Calculated properties

r2SCAN run on orthorhombic CeRhSb (Pnma, No. 62) finished: imaginary part of the interband dielectric function at 3 eV = 13, imaginary part of the interband dielectric function at 5 eV = 9.3
HSE06 run on monoclinic BaSbBr (P21/m, No. 11) finished: computed band gap E_g = 0.00 eV
r2SCAN run on rhombohedral Rh2Zn5 (R-3m, No. 166) finished: average atomic basin volume of rhodium from Bader analysis = 17.4 Å^3, average atomic basin volume of zinc from Bader analysis = 12.2 Å^3
r2SCAN run on tetragonal Sr2Rh4GaAs3 (P-4m2, No. 115) finished: real permittivity ε′ at 633 nm = -3.5, imaginary permittivity ε″ at 633 nm = 13
r2SCAN+rVV10 run on rhombohedral BiAuSeS (R3m, No. 160) finished: average atomic basin volume of bismuth from Bader analysis = 23.2 Å^3, average atomic basin volume of gold from Bader analysis = 36.2 Å^3, average atomic basin volume of selenium from Bader analysis = 31.7 Å^3, average atomic basin volume of sulfur from Bader analysis = 28.0 Å^3
r2SCAN+rVV10 run on orthorhombic Sr4BiSe2 (Cmcm, No. 63) finished: nearest-neighbour bond length d(Sr–Se) = 3.03 Å, nearest-neighbour bond length d(Sr–Bi) = 3.36 Å
r2SCAN+U shifted to the HSE06 gap run on trigonal TlCdMoF6 (P-31c, No. 163) finished: ordinary-ray index of refraction at a wavelength of 589 nm = 1.66, refractive index n in the crystallographic c direction at λ = 589 nm = 1.63
r2SCAN+rVV10 run on tetragonal KGdTe4 (P4/nbm, No. 125) finished: electron occupation of the 3p subshell per potassium atom = 6.0, occupied K 3p band centre relative to the VBM = -14.59 eV, electron occupation of the 5d subshell per gadolinium atom = 2.0, electron occupation of the 4f subshell per gadolinium atom = 7.1, occupied Gd 4f band centre relative to the VBM = -5.83 eV, electron occupation of the 5s subshell per tellurium atom = 1.8